Calculated properties

Compound & Symmetry & Method & Bulk modulus [GPa] \\
\hline
Lu-Co-Al compound Lu$_{2}$Co$_{2}$Al & #71 & SevenNet-l3i5 (machine-learned potential) & 98 \\